Calculated properties

Compound; Case; Theory; Remark; Result
unsupported 6-cation-layer (010) slab cleaved from ferroelectric o-HfO₂ (Pca21); polar axis: c, adsorbed HCl: 2 per face, cell area: 26 Å²; r2SCAN+rVV10; "not checked against measurements; sensitive to the arrangement of H"; "magnitude of the difference between its faces' vacuum levels 0.00 eV; change in ionisation energy from the bare film (from the bulk band edge, mean of both faces) 0.91 eV"
freestanding (001)-oriented monoclinic Hf₀.₅Zr₀.₅O₂ (P21/c) thin film with a thickness of 6 cation layers; alternating Hf and Zr planes, 1 HCl adsorbed per 27 Å² cell on each surface; HSE06 on r2SCAN+rVV10 geometries; "not checked against measurements; sensitive to the arrangement of H"; "magnitude of the difference between its faces' vacuum levels 0.70 eV; change in ionisation energy from the bare film (from the bulk band edge, mean of both faces) 0.14 eV"
freestanding (100)-oriented monoclinic ZrO₂ (P21/c) thin film with a thickness of 6 cation layers; each surface carrying 1 added NH₃ per 28 Å²; LDA on r2SCAN+rVV10 geometries; "not checked against measurements; sensitive to the arrangement of H"; magnitude of the difference between its faces' vacuum levels 0.00 eV
unsupported ultrathin film of rutile-phase TiO₂ (P42/mnm) consisting of 4 cation planes parallel to (110); 2×1 supercell, 2 H₂O adsorbed on each surface per 38 Å² cell; LDA on r2SCAN+rVV10 geometries; "not checked against measurements; sensitive to the arrangement of H"; magnitude of the difference between its faces' vacuum levels 0.00 eV
unsupported (2̄01) thin film of β-phase (C2/m) Ga₂O₃ with a thickness of 6 cation layers; 4 HF adsorbed per side per 45 Å², (2×1) surface unit cell, indices of the 12.2 × 3.0 × 5.8 Å bulk cell; r2SCAN on r2SCAN+rVV10 geometries; "not checked against measurements; sensitive to the arrangement of H"; magnitude of the difference between its faces' vacuum levels 0.00 eV
free-standing wurtzite (P6_3mc) ZnO(112̄0) slab with 10 cation layers; each surface carrying 1 added HF per 29 Å²; LDA on r2SCAN+rVV10 geometries; "not checked against measurements; sensitive to the arrangement of H"; magnitude of the difference between its faces' vacuum levels 0.01 eV
unsupported ultrathin film of rutile-phase SnO₂ (P42/mnm) consisting of 4 cation planes parallel to (110); 2×1 supercell, 2 HCl adsorbed on each surface per 43 Å² cell; LDA on r2SCAN+rVV10 geometries; "not checked against measurements; sensitive to the arrangement of H"; magnitude of the difference between its faces' vacuum levels 0.00 eV
freestanding (110)-oriented film of rocksalt MgO (Fm-3m, 10 cation layers thick); 2×2 supercell, 5 H₂O adsorbed on each surface per 50 Å² cell; LDA on r2SCAN+rVV10 geometries; "not checked against measurements; some molecules are loosely bound and turn easily; sensitive to the arrangement of H"; magnitude of the difference between its faces' vacuum levels 0.00 eV